First-principles data

Mo3Si (Pm-3n), Au migration by the vacancy mechanism, on Mo's site, paired with a vacancy of Mo by RPBE on r2SCAN geometries (remark: not checked against measurements) => solute-vacancy binding energy (positive if they attract) 1.67 eV
ScAl (Pm-3m), Y migration by the vacancy mechanism, starting from Y on Al's site and a vacancy of Al, whose lowest pair has Y moved to Sc's site by RPBE on r2SCAN geometries (remark: not checked against measurements; the host rearranges differently round the pair and the lone vacancy) => solute-vacancy binding energy (positive if they attract) 0.60 eV
TiSi (Pnma), Cu diffusing by the vacancy mechanism, on the Si site, paired with a V_Si, axes b < c < a by RPBE on r2SCAN geometries (remark: not checked against measurements) => solute-vacancy binding energy (positive if they attract) -0.03 eV
VN (P$\bar{6}$m2), Mg diffusing by the vacancy mechanism, V-site substitutional–vacancy pair, vacancy also on the V site by PBEsol on r2SCAN geometries (remark: not checked against measurements; a structure wasn't relaxed in its final electronic state) => solute-vacancy binding energy (positive if they attract) 0.62 eV
WC (P$\bar{6}$m2), Au diffusing by the vacancy mechanism, C-site substitutional–vacancy pair, vacancy also on the C site by RPBE on r2SCAN geometries (remark: not checked against measurements; the host rearranges differently round the pair and the lone vacancy) => solute-vacancy binding energy (positive if they attract) 0.80 eV
RhAl (Pm$\bar{3}$m), Sn diffusing by the vacancy mechanism, Al-site substitutional–vacancy pair, vacancy also on the Al site by PBEsol on r2SCAN geometries (remark: not checked against measurements) => solute-vacancy binding energy (positive if they attract) 0.42 eV
OsAl (Pm$\bar{3}$m), Sn diffusing by the vacancy mechanism, Os-site substitutional–vacancy pair, vacancy also on the Os site by r2SCAN meta-GGA (remark: not checked against measurements) => solute-vacancy binding energy (positive if they attract) 0.27 eV
Ni$_2$Al$_3$ (P$\bar{3}$m1), Pt diffusing by the vacancy mechanism, Al-site substitutional–vacancy pair, vacancy also on the Al site by PBEsol on r2SCAN geometries (remark: not checked against measurements; the host rearranges differently round the pair and the lone vacancy; in the lowest pair an atom of Ni has filled the Al vacancy and left its own site empty) => solute-vacancy binding energy (positive if they attract) 0.60 eV
RuSi (Pm$\bar{3}$m), Zn diffusing by the vacancy mechanism, Si-site substitutional–vacancy pair, vacancy also on the Si site by r2SCAN meta-GGA (remark: not checked against measurements; may not be converged with the cell's size) => solute-vacancy binding energy (positive if they attract) -0.30 eV
NbN (P$\bar{6}$m2), Na diffusing by the vacancy mechanism, Nb-site substitutional–vacancy pair, vacancy also on the Nb site by PBEsol on r2SCAN geometries (remark: not checked against measurements; a structure wasn't relaxed in its final electronic state) => solute-vacancy binding energy (positive if they attract) 0.63 eV
TaN (P$\bar{6}$m2), Y diffusing by the vacancy mechanism, Ta-site substitutional–vacancy pair, vacancy also on the Ta site by RPBE on r2SCAN geometries (remark: not checked against measurements) => solute-vacancy binding energy (positive if they attract) 0.84 eV
TiB$_2$ (P6/mmm), Pt diffusing by the vacancy mechanism, Ti-site substitutional–vacancy pair, vacancy also on the Ti site by optB86b-vdW on r2SCAN geometries (remark: not checked against measurements; may not be converged with the cell's size) => solute-vacancy binding energy (positive if they attract) 0.68 eV
ZrSi$_2$ (Cmcm), Au diffusing by the vacancy mechanism, Zr-site substitution with a V_Zr partner, c < a < b setting by PBEsol on r2SCAN geometries (remark: not checked against measurements) => solute-vacancy binding energy (positive if they attract) 0.14 eV
Mo$_3$Al (Pm$\bar{3}$n), Ti diffusing by the vacancy mechanism, Mo-site substitutional–vacancy pair, vacancy also on the Mo site by optB86b-vdW on r2SCAN geometries (remark: not checked against measurements) => solute-vacancy binding energy (positive if they attract) 0.09 eV
TiSi$_2$ (Cmcm), Y diffusing by the vacancy mechanism, Ti-site substitution plus Ti vacancy, a < c < b cell convention by r2SCAN meta-GGA (remark: not checked against measurements) => solute-vacancy binding energy (positive if they attract) 0.10 eV
MoP (P-6m2), Fe migration by the vacancy mechanism, on Mo's site, paired with a vacancy of Mo by r2SCAN meta-GGA (remark: not checked against measurements) => solute-vacancy binding energy (positive if they attract) 0.07 eV